{"formula": "titanium trialuminide (TiAl₃)", "sg": "I4/mmm", "case": "Heᵢ migration, slowest direction, parallel to [001]", "xc": "r2SCAN + harmonic transition-state theory", "remark": "not checked against measurements; most of the impurity would be trapped at vacancies, so a measured diffusivity would be lower", "common logarithm of the diffusion constant in m² s⁻¹ at 100 °C": -17.8, "common logarithm of the diffusion constant in m² s⁻¹ at 400 °C": -12.1, "common logarithm of the diffusion constant in m² s⁻¹ at 800 °C": -9.4, "Arrhenius activation energy Ea of diffusion at 400 °C [eV]": 0.96, "log₁₀ of the diffusivity prefactor in m²/s at 400 °C": -4.9}